Calculated properties

## V3Cr (P4/mmm)
PBEsol results
C44: -0.12 GPa

## ZnGeN2 (R-3m)
PET-OMAD-S+D3(BJ) (machine-learned potential) results
C44: 65.10 GPa
polycrystalline Poisson's ratio ν (Hill average): 0.272
aggregate compressional wave velocity VP: 7.090 km/s
S-wave velocity of the polycrystalline material: 3.968 km/s
elastic Debye temperature θD: 626.3 K

## ordered Ba0.5Ca0.5Te (R-3m)
PET-OMAD-S (machine-learned potential) results
C44: 27.74 GPa
polycrystalline Poisson's ratio ν (Hill average): 0.255
aggregate compressional wave velocity VP: 3.485 km/s
S-wave velocity of the polycrystalline material: 1.997 km/s
elastic Debye temperature θD: 199.6 K

## SnGePb6 (P3m1)
PET-MAD-S 1.6 (machine-learned potential) results
C44: 10.33 GPa
polycrystalline Poisson's ratio ν (Hill average): 0.337
aggregate compressional wave velocity VP: 2.576 km/s
S-wave velocity of the polycrystalline material: 1.278 km/s
elastic Debye temperature θD: 126.6 K

## ordered In0.2Ga0.8As (I-4m2)
PBEsol results
C44: 48.51 GPa
polycrystalline Poisson's ratio ν (Hill average): 0.256
calculated Vickers hardness (empirical relation): 5.810 GPa
aggregate compressional wave velocity VP: 4.666 km/s
S-wave velocity of the polycrystalline material: 2.674 km/s
elastic Debye temperature θD: 307.9 K

## NbHfAsP (P6_3mc)
PET-OMat-S (machine-learned potential) results
C44: 123.8 GPa
polycrystalline Poisson's ratio ν (Hill average): 0.277
aggregate compressional wave velocity VP: 5.375 km/s
S-wave velocity of the polycrystalline material: 2.986 km/s
elastic Debye temperature θD: 376.9 K

## AgPtBa2N (P4/mmm)
SevenNet-0 (machine-learned potential) results
C44: 14.94 GPa
polycrystalline Poisson's ratio ν (Hill average): 0.351
aggregate compressional wave velocity VP: 3.991 km/s
S-wave velocity of the polycrystalline material: 1.913 km/s
elastic Debye temperature θD: 209.9 K

## Al2Ga2BN5 (R3m)
PET-OMAD-S (machine-learned potential) results
C44: 95.47 GPa
polycrystalline Poisson's ratio ν (Hill average): 0.319
calculated Vickers hardness (empirical relation): 12.83 GPa
aggregate compressional wave velocity VP: 8.358 km/s
S-wave velocity of the polycrystalline material: 4.307 km/s
elastic Debye temperature θD: 667.8 K

## GaNi8 (I4/mmm)
SevenNet-l3i5 (machine-learned potential) results
C44: 104.0 GPa
polycrystalline Poisson's ratio ν (Hill average): 0.338
aggregate compressional wave velocity VP: 5.580 km/s
S-wave velocity of the polycrystalline material: 2.761 km/s
elastic Debye temperature θD: 413.9 K

## La2AsSe (P4/mmm)
PET-OMat-S (machine-learned potential) results
C44: 21.73 GPa
polycrystalline Poisson's ratio ν (Hill average): 0.276
aggregate compressional wave velocity VP: 4.325 km/s
S-wave velocity of the polycrystalline material: 2.406 km/s
elastic Debye temperature θD: 259.7 K

## ScLiO2 (I-42d)
MACE-MPA-0 (machine-learned potential) results
C44: 40.33 GPa
polycrystalline Poisson's ratio ν (Hill average): 0.310

## Sr3SeO6 (R-3)
PET-OMat-S+D3(BJ) (machine-learned potential) results
C44: 35.36 GPa
polycrystalline Poisson's ratio ν (Hill average): 0.350
aggregate compressional wave velocity VP: 5.497 km/s
S-wave velocity of the polycrystalline material: 2.642 km/s
elastic Debye temperature θD: 366.8 K